First-principles data

crystal & space group & theory & B_0 [GPa] & measured \\
\hline
BN & P6₃/mmc & r2SCAN meta-GGA & 128 & bulk modulus = 36.7 GPa (h-BN) \\
Zr₃BeSiB₄ & P-6 & r2SCAN meta-GGA & 199 & - \\